[r2SCAN+rVV10 shifted to the HSE06 gap] MnC6O2N6H8 (C2/m): refractive index for 589 nm light polarised at an angle of 5° to the a-axis = 1.46, principal refractive index at 589 nm (axis nearly normal to the ab plane) = 1.57, n (E ∥ b, λ = 589 nm) = 1.87
[r2SCAN+rVV10 shifted to the HSE06 gap] Cu2WSe4 (P-42m): n(E ⊥ c) at 589 nm = 3.29, index of refraction along c at a wavelength of 589 nm = 3.01